Calculated properties

r2SCAN+rVV10 predicts that the etch step (*Ge)2GeF2 + HF(g) + HF(g) → (*Ge)GeF3 + *GeH + HF(g) (HF breaking the Ge-Ge back bond, with a second HF as the proton's relay; once the site has reacted with 1 HF) on H-Ge(111) surface with each top Ge atom singly terminated (1.25 nm² slab model) (remark: its k-points omit Γ, so the gap may be too wide) has an energy of the highest occupied state of the initial slab, referenced to vacuum of -5.20 eV, a lowest unoccupied level of the slab relative to the vacuum level before reaction of -3.65 eV and a highest occupied energy level of the slab relative to vacuum after the reaction step and removal of any gaseous product of -5.45 eV.

HSE06 ΔSCF on r2SCAN+rVV10 geometries gives a surface O atom (bonded to Ga, and to Si of the adsorbate; 0.5 Å above the adsorbate-free surface's top heavy atom) beside reacted SiH2I2 (split into SiH2 (on O) and 2 × I (on Ga)) on clean β-Ga2O3(010) surface (adsorbed at an areal density of 0.73/nm²) (remark: its lab check passed, but had no case like this; the surface is metastable, as it has a lower form; other products may be lower) an O 1s BE (vs. E_vac of the adsorbate-free surface, one-point calibration to experiment) of 537.28 eV and an O 1s CLS relative to the substrate component of 0.99 eV.

r2SCAN ΔSCF on r2SCAN+rVV10 geometries predicts that an O atom (bonded to O and 2 Hf of the surface) of adsorbed atomic O on clean monoclinic HfO2(-111) surface (adsorbed at an areal density of 0.76/nm²) (remark: not checked against measurements; less sure, as electrons probably drifted into a level that the hole pulls down) has an O 1s binding energy shift relative to O bonded to 2 H in gas-phase H2O of -2.15 eV and a final-state effect on the O 1s core-electron binding energy shift from O bonded to 2 H in gaseous H2O of -4.12 eV.

ωB97M-V/C-PCM//B3LYP-D4 predicts that the aqueous cleavage of the Sn-O bond of Sn(OH)3-OGa(OH)2(H2O) (a cluster model of an oxide of In, Ga, Zn or Sn, such as IGZO or ITO) by HCl (3 further explicit waters, etchant at 1 mol/L, its parts already together, a path on which the metal first binds the new group) (remark: this method missed its lab check; the change with temperature is unreliable; the metal has fewer neighbors than in many solids, so may react far more easily than its film; the metal may hold too few waters; ωB97M-V's barriers on metals are below measured ones; forms with a further bridge, which can be much lower, were left out) has a log10 of the reaction rate per bond in 1/s from the Eyring equation at 80 °C with the preassociated etchant complex at 1 M of 4.6.

r2SCAN ΔSCF predicts that an O atom (neighbours In at 2.12 Å (which has 5 O), In at 2.14 Å (6 O), In at 2.22 Å (5 O), In at 2.28 Å (6 O)) in amorphous In2O3 (pristine, quenched model 7) (remark: not checked against measurements; a learned potential made the glass) has a XPS chemical shift ΔEb of the O 1s level relative to its mean in the defect-free film of 0.51 eV.

HSE06 hybrid DFT gives Zn on Al's site next to Zr on Al's site in wurtzite AlN (P63mc) (charge -1, spin 1/2, about Cs symmetry, nucleus: Zn with 4 N at 1.99 to 2.06 Å, part of the defect, 2.87 Å from the atom with the most spin) an integrated spin magnetization in the atom's Voronoi volume of 0.019 electrons, a local p-channel spin population (PAW-sphere projection) of 0.001 electrons and a d contribution to the site's PAW-sphere spin magnetisation of 0.004 electrons.

r2SCAN meta-GGA gives Ga2Se2Te quintuple layer of α-In2Se3 type (Te-Ga-Se-Ga-Se from the top) (reversed state with the fourfold cation uppermost, in-plane lattice held at the polar value, polar state having the fourfold cation beneath) (remark: not checked against measurements) a vacuum-aligned VBM (upper-side vacuum) of -5.044 eV and a conduction-band minimum (CBM) measured from the upper-surface vacuum level of -3.467 eV.

r2SCAN+rVV10//rev-vdW-DF2 gives cleavage of Si3H8* into SiH3SiH2SiH2* + H* on a TaSi2(10-12) slab terminated by Si and pre-covered by 3.9 N(CH3)2 per nm² (lateral cell area: 1.53 nm²) (remark: the same calculation in rev-vdW-DF2 missed its lab check on clean surfaces' barriers; the surface itself rearranges; the layer rearranges into a higher form than its reference, and a lower one may exist; any barrier to entering the layer is left out) a saddle-point energy with respect to the gaseous reactant of -0.18 eV.

HSE06 (relaxed in HSE06) predicts that interstitial H in amorphous In-Si-Zn oxide (In:Si:Zn = 3:1:2) (remark: a learned potential made the glass; not checked against measurements; the RPA puts such levels lower in energy) has a s.d. across samples of the charge transition level (CTL) for +1/-1 (each charge at its own lowest-energy site, hydride-only data for charge -1) of 0.15 eV.

harmonic transition-state theory on RPBE//rev-vdW-DF2 gives CO2* decomposition into CO* and O* on molybdenum (321) precovered with 9.0 CO nm⁻² (lateral cell area: 1.11 nm²) (remark: the layer rearranges into a higher form than its reference, and a lower one may exist; the layer has a lower arrangement that the search missed; the barrier may be far too high, as the path may not begin at the reactant's lowest pose; the search may have missed a lower arrangement of the layer) a log10 of the forward rate coefficient in s⁻¹ at 200 °C of 9.2, a log10 of the forward rate coefficient in s⁻¹ at 300 °C of 10.0 and a log10 of the forward rate coefficient in s⁻¹ at 400 °C of 10.6.

HSE06 hybrid DFT predicts that the phosphorus-aluminum pair (P_Si–Al_Si) in 4H-silicon carbide (P63mc, No. 186) (ground-state configuration in each charge state) (remark: not checked against measurements) has a lowest eigenvalue of the elastic dipole tensor in charge state 0 (positive for lattice expansion) of 0.4 eV, a middle principal value of the elastic dipole tensor Pij at q = 0 (positive = expands the crystal) of 1.0 eV and a P1 in the 0 charge state (elastic dipole principal values ordered P1 ≥ P2 ≥ P3, positive for dilatation of the crystal) of 2.2 eV.

optB86b-vdW on r2SCAN geometries gives vacancy-assisted aluminum migration in cubic trinickel silicide (Ni3Si) (Pm-3m, No. 221) (substitutional on the Ni site, paired with V_Ni) (remark: not checked against measurements; an upper bound; activation energies built on it missed their lab check) a migration energy for three-dimensional diffusion of 0.96 eV and an E_saddle,max (solute hops) − E_min (solute–vacancy pair) of 0.71 eV.